Simulation summary

According to PET-OMAD-S (machine-learned potential), YGaAlN3 (space group C2/m) has a ΔHf of -1.00 eV atom⁻¹.

At the PBEsol level, ScPb2BiO6 (space group Amm2) shows a ΔHf of -1.66 eV atom⁻¹.